Formula; Case; Theory; Remark; Result
AlClF2* → AlF2* + Cl* on Al/Ir-terminated IrAl(110); -; rev-vdW-DF2; "this method missed its lab check; an earlier saddle may be higher"; "energy barrier for the surface reaction from the adsorbed initial state 0.37 eV; E_a,app (from the gas-phase reactant) -1.83 eV"
reaction CH4* → CH3* + H* on Al-terminated θ-CuAl2(001) precovered with 8.2 CH3 per nm²; periodic surface cell of 1.46 square nanometres; r2SCAN+rVV10//rev-vdW-DF2; "the same calculation in rev-vdW-DF2 missed its lab check on clean surfaces' barriers; the surface itself rearranges"; "energy barrier for the surface reaction from the adsorbed initial state 2.37 eV; E_a,app (from the gas-phase reactant) 2.23 eV; change in transition-state energy from the clean surface, with both energies relative to the gas 0.96 eV"
dissociation of adsorbed TiCl into adsorbed Ti and Cl on Al-terminated Al3Ti(110); -; RPBE//rev-vdW-DF2; -; energy barrier for the surface reaction from the adsorbed initial state 1.11 eV
the reaction Rh(acac)3* → Rh(acac)2* + acac* on Rh(111) precovered with 10.2 Si per nm²; 1.57 nm² cell, acac: acetylacetonate; rev-vdW-DF2; "this method missed its lab check on clean surfaces' barriers; the saddle is mainly another motion than the bond's breaking"; "energy barrier for the surface reaction from the adsorbed initial state 0.42 eV; E_a,app (from the gas-phase reactant) -1.53 eV"
scission of chemisorbed CH3CH2CHC into adsorbed CH3CHCHC and adsorbed H on CsCl-type RuSi(110) with Ru/Si termination; -; r2SCAN+rVV10//rev-vdW-DF2; the same calculation in rev-vdW-DF2 missed its lab check; energy barrier for the surface reaction from the adsorbed initial state 1.29 eV
reaction Mo((CH3)3CN)2(N(CH3)2)2* → Mo((CH3)3CN)2(CH3NCH2)(N(CH3)2)* + H* on Mo(110) precovered with 3.4 N(CH3)2 per nm²; periodic surface cell of 1.75 square nanometres; RPBE//rev-vdW-DF2; "the layer rearranges into a higher form than its reference, and a lower one may exist; the reactant is unbound in this method, so this means little"; energy barrier for the surface reaction from the adsorbed initial state 5.36 eV
NiCl* dissociation to Ni* and Cl* on the Ni(111) surface; -; RPBE//rev-vdW-DF2; -; energy barrier for the surface reaction from the adsorbed initial state 0.37 eV
CH2CCC(a) → CHCCC(a) + H(a) on the Ru(0001) facet; -; r2SCAN+rVV10//rev-vdW-DF2; the same calculation in rev-vdW-DF2 missed its lab check; energy barrier for the surface reaction from the adsorbed initial state 0.59 eV
surface step Al(Me-amd)(C2H5)2(ads) → Al(Me-amd)(C2H5)(ads) + C2H5(ads) on the Al/Sc termination of Al3Sc(111); Me-amd: N,N'-dimethylacetamidinate; r2SCAN+rVV10//rev-vdW-DF2; the same calculation in rev-vdW-DF2 missed its lab check; "energy barrier for the surface reaction from the adsorbed initial state 0.55 eV; E_a,app (from the gas-phase reactant) -0.93 eV"
cleavage of iodine from surface-bound SiH3I, with SiH3 and I both staying adsorbed, on C54-TiSi2(111) terminated by silicon; -; rev-vdW-DF2; "this method missed its lab check; a pose with a barely broken bond is lower; it probably has a faster way to split"; energy barrier for the surface reaction from the adsorbed initial state 0.25 eV
cleavage of CH3C(CH2)NC(CH3)NC(CH2)CH3* into CH3C(CH2)NC(CH3)NCCH3* and CH2* on δ-Ni2Si(100) terminated by Ni (axis convention b < a < c); -; optB88-vdW//rev-vdW-DF2; the same calculation in rev-vdW-DF2 missed its lab check; energy barrier for the surface reaction from the adsorbed initial state 1.63 eV
reaction chd* → cyclo[CH2CHCHCHCHCH]* + H* on Al-terminated γ-TiAl(110); chd: 1,3-cyclohexadiene; r2SCAN+rVV10//rev-vdW-DF2; "the same calculation in rev-vdW-DF2 missed its lab check; the slab's lower magnetic state isn't used"; "energy barrier for the surface reaction from the adsorbed initial state 0.83 eV; E_a,app (from the gas-phase reactant) 0.16 eV"
the reaction Ni(PF3)4* → Ni(PF3)3* + PF3* on Al/Ni-terminated NiAl(110); -; r2SCAN+rVV10//rev-vdW-DF2; the same calculation in rev-vdW-DF2 missed its lab check; "energy barrier for the surface reaction from the adsorbed initial state 1.52 eV; E_a,app (from the gas-phase reactant) 1.01 eV"
surface decomposition of SiBr2Cl* to SiBr2* + Cl* on the Si termination of Mo3Si(110); -; r2SCAN+rVV10//rev-vdW-DF2; the same calculation in rev-vdW-DF2 missed its lab check; energy barrier for the surface reaction from the adsorbed initial state 0.49 eV
the reaction Mo(NH2)(PF3)* → Mo(NH)(PF3)* + H* on Mo/N-terminated β-Mo2N(001); -; r2SCAN+rVV10//rev-vdW-DF2; the same calculation in rev-vdW-DF2 missed its lab check; energy barrier for the surface reaction from the adsorbed initial state 1.15 eV
surface dissociation of OH* to H* + O* on Ir(111) precovered by oxygen (5.8 atoms nm⁻²); periodic surface cell of 1.03 square nanometres; r2SCAN+rVV10//rev-vdW-DF2; "the same calculation in rev-vdW-DF2 missed its lab check on clean surfaces' barriers; the barrier may be too high, as the path starts above the reactants' lowest state"; "energy barrier for the surface reaction from the adsorbed initial state 1.49 eV; E_a of the reverse step, with the products adsorbed apart as the reference 1.41 eV; change in transition-state energy from the clean surface, with both energies relative to the gas 0.46 eV"
surface reaction Ta(CH2)(CH3)_ads → Ta(CH3)_ads + CH2_ads on TaSi2(10-12), Si termination; -; rev-vdW-DF2; this method missed its lab check; energy barrier for the surface reaction from the adsorbed initial state 0.97 eV
reaction Co(EtCp)* → Co(cyclo[C(CHCH3)CHCHCHCH])* + H* on Si-terminated CoSi2(111); -; r2SCAN+rVV10//rev-vdW-DF2; the same calculation in rev-vdW-DF2 missed its lab check; energy barrier for the surface reaction from the adsorbed initial state 1.10 eV
OH_ads → H_ads + O_ads on RhAl(110), Al/Rh-terminated; -; optB88-vdW//rev-vdW-DF2; the same calculation in rev-vdW-DF2 missed its lab check; energy barrier for the surface reaction from the adsorbed initial state 0.85 eV
the reaction Ir(Me-amd)(CO)* → Ir(Me-amd)* + CO* on Si-terminated IrSi(011) (axes b < a < c); Me-amd: N,N'-dimethylacetamidinate; RPBE//rev-vdW-DF2; -; energy barrier for the surface reaction from the adsorbed initial state 1.25 eV
reaction TiCpCl* → Ti(Cp)* + Cl* on N/Ti-terminated TiN(100); -; rev-vdW-DF2; this method missed its lab check; energy barrier for the surface reaction from the adsorbed initial state 1.49 eV
CH2C(N)CH2O(a) → CH2C(N)CHO(a) + H(a) on the Cu(111) facet; -; RPBE//rev-vdW-DF2; -; energy barrier for the surface reaction from the adsorbed initial state 0.98 eV
cleavage of adsorbed cyclo[CH(SiCl3)CHCHCHCH] into adsorbed cyclopentadienyl and adsorbed SiCl3 on the mixed Co/Si-terminated CoSi(100) surface; -; optB88-vdW//rev-vdW-DF2; the same calculation in rev-vdW-DF2 missed its lab check; "energy barrier for the surface reaction from the adsorbed initial state 1.22 eV; E_a,app (from the gas-phase reactant) -0.37 eV"
the reaction SiI* → I* + Si* on Ni/Si-terminated NiSi(010) (axes b < a < c); -; optB88-vdW//rev-vdW-DF2; "the same calculation in rev-vdW-DF2 missed its lab check; the saddle is mainly another motion than the bond's breaking"; energy barrier for the surface reaction from the adsorbed initial state 0.32 eV
bond scission in Ta(CH3OH)(CH3O)(NH)* to give Ta(CH3O)(NH)* and CH3OH* on the N-terminated ε-TaN(10-11) slab; -; optB88-vdW//rev-vdW-DF2; the same calculation in rev-vdW-DF2 missed its lab check; energy barrier for the surface reaction from the adsorbed initial state 0.65 eV
surface decomposition of CH3CC* to CH2CC* + H* on the Al termination of Al3Ta(110); -; rev-vdW-DF2; this method missed its lab check; energy barrier for the surface reaction from the adsorbed initial state 1.35 eV
reaction Al(N(CH3)2)(Cp)* → Al(N(CH3)2)* + (Cp)* on Al-terminated RuAl(100); -; RPBE//rev-vdW-DF2; -; energy barrier for the surface reaction from the adsorbed initial state 0.54 eV